Relaxed structures from a DFT study of Ga on Si's site next to interstitial Cu in SiO2 (P3221)

They can include metastable forms, forms that only their symmetry keeps from distorting, and reference structures, such as a clean host or a free molecule. Many lattices were held, and may come from another functional. Learned potentials proposed many of the starting structures, and made any amorphous part.

A supercell with the defect (1 Cu, 1 Ga, 96 O and 47 Si atoms), relaxed in r2SCAN:
145
Lattice="-12.2981 4.2602 0 -2.4596 -12.7805 0 7.3788 4.2602 10.8321" pbc="T T T"
Si -6.063 -10.502 0.023
Si -8.479 -6.272 0.036
Si -11.009 -2.044 0.006
Cu -14.383 -8.463 0.244
O -6.994 -6.011 0.616
O -2.169 -5.988 0.598
O -11.654 -5.783 0.643
O -4.642 -1.773 0.635
O -12.092 2.389 0.646
O -7.087 2.476 0.643
O -4.611 -10.243 0.666
O -9.558 -1.783 0.66
O -9.574 1.768 1.107
O -2.139 -10.976 1.237
O -4.575 -6.748 1.201
O -2.235 -2.637 1.166
O -12.018 -2.53 1.167
O -7.09 -2.508 1.16
O -4.615 1.791 1.185
O -9.374 -6.805 1.277
Si -3.614 -10.741 1.841
Si -10.869 -6.492 1.832
Si -6.05 -6.533 1.821
Si -1.192 -6.532 1.769
Si -8.545 -2.278 1.817
Si -3.68 -2.302 1.82
Si -11.001 1.951 1.81
Si -6.081 2.004 1.817
O -11.557 -7.873 2.347
O -6.591 -7.927 2.429
O -1.733 -7.908 2.415
O -1.689 0.622 2.421
O -9.045 -3.665 2.469
O -4.229 -3.651 2.492
O -11.493 0.575 2.463
O -6.591 0.612 2.455
O -3.541 -1.162 2.949
O 1.329 -1.117 2.896
O -3.601 -9.652 3.035
O -6.039 -5.445 3.023
O -1.103 -5.42 2.95
O -8.473 -1.149 2.974
O -6.035 3.131 2.975
O -10.802 -5.509 3.126
Si -10.022 4.305 3.526
Si -7.534 -8.514 3.607
Si -2.634 -8.5 3.62
Si -0.159 -4.299 3.619
Si -7.54 0 3.613
Si -2.615 -0.006 3.587
Si -9.925 -4.281 3.679
Si -5.138 -4.276 3.673
O -1.073 -3.121 4.233
O -3.556 1.138 4.216
O -8.484 1.158 4.226
O 1.339 1.176 4.192
O -8.438 -7.349 4.26
O -3.549 -7.337 4.255
O -10.883 -3.138 4.296
O -6.077 -3.135 4.317
O -1.674 -0.619 4.748
O -9.101 3.671 4.69
O -1.677 -9.107 4.776
O -4.177 -4.866 4.834
O 0.767 -4.911 4.791
O -6.612 -0.611 4.784
O -4.141 3.636 4.77
O -8.951 -4.823 4.852
Si -8.489 -6.251 5.444
Si -3.607 -6.247 5.443
Si -1.142 -1.996 5.396
Si -3.635 2.239 5.397
Si -8.549 2.313 5.359
Si 1.291 2.267 5.387
Si 1.322 -6.276 5.453
Si -6.094 -1.982 5.456
O -4.609 -1.75 6.048
O 0.315 -1.747 6.036
O 2.756 2.465 6.033
O -7.078 2.616 5.954
O -7.027 -6.059 6.092
O -2.134 -6.003 6.055
O -9.533 -1.75 6.121
O -2.193 2.458 6.081
O -4.671 1.706 6.517
O 0.287 1.752 6.547
O -4.568 -6.8 6.621
O 0.316 -6.784 6.611
O -2.141 -2.499 6.56
O 2.774 -2.439 6.553
O -7.063 6.032 6.587
O -7.067 -2.438 6.661
Si -6.137 2 7.119
Si -1.149 -6.522 7.23
Si -3.601 -2.269 7.203
Si 1.316 -2.235 7.211
Si -1.162 1.967 7.225
Si 3.761 1.992 7.204
Si -6.031 -6.566 7.256
Si -8.531 -2.227 7.303
O -6.815 0.651 7.665
O -4.119 -3.671 7.808
O 0.791 -3.624 7.846
O -1.687 -7.905 7.86
O 3.272 -7.894 7.934
O -1.653 0.579 7.882
O 3.255 0.618 7.878
O -4.122 4.832 7.88
O -6.009 3.05 8.341
O -5.964 -5.451 8.422
O -1.076 -5.399 8.39
O -3.526 -1.181 8.396
O 1.365 -1.121 8.382
O -1.086 3.097 8.383
O 3.805 3.134 8.353
O 3.788 -5.384 8.484
Si 2.286 -8.535 9.036
Si -5.047 -4.243 9.001
Si -0.134 -4.25 9.019
Si 2.279 0.036 9.034
Si -7.624 0.144 8.981
Si -5.08 4.179 9.001
Si -0.172 4.262 9.018
Si -2.589 -0.04 9.053
O -6.019 -3.115 9.616
O 3.694 -2.951 9.554
O 1.328 1.206 9.613
O -6.07 5.295 9.632
O -1.114 5.418 9.634
O 1.381 -7.402 9.727
O -1.066 -3.118 9.685
O -3.53 1.118 9.662
O 0.81 -4.877 10.17
O -4.092 -4.844 10.17
O -1.651 -0.637 10.225
O -6.598 -0.187 10.151
O 5.651 3.53 10.197
O -4.167 3.599 10.197
O 0.747 3.679 10.217
O 3.169 -0.521 10.268
Si 3.727 -1.939 10.819
Ga -5.914 -1.685 10.81
Si 6.106 2.102 10.814
Si 1.27 2.279 10.822
Si -1.154 6.535 10.802
